Computed values

[RPBE] diffusion of the pair of substitutional Si and a vacancy on Ti sites along the Σ13 (510)[001] symmetric tilt grain boundary in rock-salt TiN (remark: not checked against measurements; not relaxed in its magnetic state): E_seg relative to the same defect in bulk TiN (negative = bound) = -1.10 eV